First-principles data

hybrid DFT (HSE06) gives half-Heusler NbCoGe (110) (14.0 Å film) (remark: doubtful: it includes the strain energy of another functional's geometry) a γ_surf of 2.8 J/m^2.
vdW-DF2 gives Li₄SSe (101) (P4/mmm, no. 123) (6.7 Å film) (remark: doubtful: it includes the strain energy of another functional's geometry) a γ_surf of 0.4 J/m^2.
DFT (r2SCAN) gives CN (010) (Pnnm, no. 58) (10.6 Å film) a γ_surf of 2.3 J/m^2.
HISS gives CaAl₄ (100) (I4/mmm, no. 139) (8.6 Å film) (remark: doubtful: it includes the strain energy of another functional's geometry) a γ_surf of 0.9 J/m^2.
PET-OMAD-S (machine-learned potential) gives the (010) surface of HfTiN2 (Pmmn) (6.6 Å film) a γ_surf of 1.4 J/m^2.
hybrid DFT (HSE06) gives Sn₅STe₄ (112̄0) (R3̄m, no. 166) (6.6 Å film) (remark: doubtful: it includes the strain energy of another functional's geometry) a γ_surf of 0.3 J/m^2.
SevenNet-0 (machine-learned potential) gives the (010) surface of HfGeSi2O8 (Cmm2) (9.5 Å film) a γ_surf of 0.9 J/m^2.
DFT (PBEsol) predicts that Ba₂Pt₆AlP (112̄0) (R3̄m, no. 166) (13.1 Å film) has a γ_surf of 1.1 J/m^2.